We ran DFT (LDA) on cubic caesium silver bismuth bromide and found that its ω_max(Γ) with LO-TO splitting is 190 cm^-1. When pyrochlore yttrium dititanate is calculated with r²SCAN+D3, the ω_max(Γ) with LO-TO splitting is 793 cm^-1. We ran RPBE on antimony selenide iodide (SbSeI) in Pnma (remark: it relaxed far from the starting structure) and found that its ω_max(Γ) with LO-TO splitting is 228 cm^-1. When tetragonal bismuthyl iodide is calculated with RPBE (remark: it relaxed far from the starting structure), the ω_max(Γ) with LO-TO splitting is 452 cm^-1. When wurtzite cadmium(II) selenide is calculated with r²SCAN+rVV10, the ω_max(Γ) with LO-TO splitting is 206 cm^-1. Measurements on it find a zone-centre LO phonon of 217 cm⁻¹ (wurtzite). We ran HSE06+D3 on rock-salt MgS in Fm-3m and found that its ω_max(Γ) with LO-TO splitting is 428 cm^-1 and its zone-center LO phonon frequency is 428 cm^-1. Measurements on it find a zone-centre LO phonon of 430 cm⁻¹ (NaCl type). We ran revPBE on rock-salt lead monoselenide in Fm3̄m and found that its ω_max(Γ) with LO-TO splitting is 132 cm^-1 and its zone-center LO phonon frequency is 132 cm^-1. In the lab, PbSe (Fm-3m) shows a zone-centre LO phonon of 133 cm⁻¹ (NaCl type, 300 K). When NiWO4 in P2/c is calculated with PBE+U, the ω_max(Γ) with LO-TO splitting is 867 cm^-1. When cubic strontium difluoride in Fm3̄m is calculated with RPBE, the ω_max(Γ) with LO-TO splitting is 350 cm^-1 and the zone-center LO phonon frequency is 350 cm^-1. Experimentally, it has a zone-centre LO phonon of 366 cm⁻¹ (fluorite). We ran revPBE on beta-lead difluoride and found that its ω_max(Γ) with LO-TO splitting is 300 cm^-1 and its zone-center LO phonon frequency is 300 cm^-1. In the lab, PbF2 (Fm-3m) shows a zone-centre LO phonon of 337 cm⁻¹ (fluorite, single crystal, 295 K). We ran DFT (LDA) on rock-salt chromium(III) nitride in Fm3̄m (remark: the same as without the splitting, since it is a metal in LDA) and found that its ω_max(Γ) with LO-TO splitting is 322 cm^-1. We ran optB86b-vdW on KEuGeS₄ in P2₁ (remark: the same as without the splitting, since it is a metal in optB86b-vdW) and found that its ω_max(Γ) with LO-TO splitting is 396 cm^-1.